DFT results

Crystal & Space group & Case & Functional & Remark & Result \\
\hline
wurtzite aluminium nitride & #186 & carbon substitutional on nitrogen neighboring a carbon substitutional on nitrogen, charge +1, spin 1/2, about Cs symmetry, nucleus: Al with 3 N at 1.86 to 1.91 Å and 1 C at 2.16 Å, 2.16 Å from the atom with the most spin, mean of 2 alike & r2SCAN on HSE06 geometries & this charge is never the stable one & aluminum-27 nuclear quadrupole coupling eQV_zz/h 7.68 MHz; spin density integrated over the atom's Voronoi cell 0.054 electrons \\
one Mn adatom at the triangular-microfaceted B step of the Re(0001) surface & - & - & transition-state theory on r2SCAN+rVV10 & this method missed its lab check on barriers & rate constant k(25 °C) per path for hops along the step's lower edge 3.1e+08 s⁻¹; rate constant k(100 °C) per path for hops along the step's lower edge 1.7e+09 s⁻¹; rate constant k(250 °C) per path for hops along the step's lower edge 1.1e+10 s⁻¹; rate constant k(400 °C) per path for hops along the step's lower edge 3.3e+10 s⁻¹ \\